1. Nd6CO7 (P312): hybrid DFT (HSE06) (remark: 4f levels left out) theoretical minimum vertical gap between the valence and conduction bands 1.25 eV